[r2SCAN meta-GGA] HfV3O8 (Pmmm), Fe substituting for V (site 1 of 3), 1 in 9: ΔE_sub = 3.27 eV
[HSE06 hybrid DFT] tetragonal ordered BeSn0.5Ge0.5P2 (I-4, no. 82), silicon substitutional on germanium, 1 in 4: ΔE_sub = -0.39 eV